DFT results

With DFT (r2SCAN), we obtain for an O atom (neighbours Ga at 1.91 Å (which has 4 O), In at 2.14 Å (5 O), In at 2.25 Å (6 O), In at 2.38 Å (5 O); 2.7 Å from the defect) at an O vacancy holding one H (charge +1; as H on metal; the missing O was bonded to 2 In and 1 Ga; nearest metals Ga at 1.8 Å, In at 2.3 Å, In at 2.4 Å, Ga at 3.3 Å and In at 3.4 Å) in low-density a-InGaZnO4 model with ρ = 5.24 g·cm⁻³ (remark: such values missed their lab check; a learned potential made the glass) a ¹⁷O NMR quadrupolar coupling parameter C_Q of 3.48 MHz and an electric field gradient asymmetry parameter of 0.67.